DFT results

1. aqueous-phase [Ca(HO₂)(OH)(H₂O)₅], pentagonal bipyramidal, singlet, ligand bound by 1 OH, protonated at coordinated O; ligand, in any protonation state: peroxide: B3LYP-D4/C-PCM with 12 explicit outer waters mean bond length from Ca to the ligand's OH 2.474 Å, mean Ca–OH bond distance 2.314 Å, d_avg(Ca–OH₂) 2.476 Å, number of hydrogen bonds donated to outer-sphere water molecules 9, number of hydrogen bonds donated to the solute by outer-shell water molecules 5